Calculated properties

Within PBEsol on r2SCAN+rVV10 geometries, a slab model of the antipolar orthorhombic Pbca HfO2 (001) surface (free-standing, 6 cation layers) (indexed on a 10.0 × 5.2 × 5.0 Å cell, bare, doped with 1 La for Hf and 1 interstitial H per 52 Å² cell, dopants in the outermost cation layer) (remark: the same calculation in r2SCAN+rVV10 missed its lab check; includes a rearrangement of a face with the dopants in the middle) is found to have a segregation energy relative to the film center (negative if favorable) of -2.464 eV per La.
a free-standing (001) film of 6 cation layers cut from polar orthorhombic (Pca21) Hf0.5Zr0.5O2 (polar axis c, Hf and Zr in alternate planes, 1×2 cell, with 2 × (OH⁻ added on the positive face and H⁺ added on the negative face), doped with 1 La for Hf and 1 F for O per 53 Å² cell, dopants in the outermost cation layer at the polarization's negative face) was studied in PBEsol on r2SCAN+rVV10 geometries (remark: the same calculation in r2SCAN+rVV10 missed its lab check; includes a lasting rearrangement of the host with the dopants in the middle; includes a rearrangement of a face with the dopants in the middle), where its segregation energy relative to the film center (negative if favorable) equals -1.784 eV per La.
a freestanding (001)-oriented ZrO2 thin film 6 cation layers thick, cut from the ferroelectric orthorhombic Pca2_1 phase (polar axis c, 1×2 cell, with 2 × (OH⁻ added on the positive face and H⁺ added on the negative face), doped with 2 La for Zr and 1 O vacancy per 53 Å² cell, dopants in the outermost cation layer at the polarization's negative face) was studied in LDA on r2SCAN+rVV10 geometries (remark: the same calculation in r2SCAN+rVV10 missed its lab check; the doped film is only metastable with the dopants in the middle; includes a rearrangement of a face with the dopants in the middle), where its segregation energy relative to the film center (negative if favorable) equals -0.715 eV per La.